Within r2SCAN + spin-orbit coupling + Boltzmann transport with a constant relaxation time, Ir2Lu5 [C2/c] (r2SCAN-relaxed structure, b < c < a) (remark: the same calculation in r2SCAN missed its lab check on Hall coefficients for a constant mean free path) is found to have a directional mean of the ordinary Hall coefficient for ωcτ ≪ 1 at 295 K (RH < 0 for electrons) of -9.33 ×10⁻¹⁰ m³/C.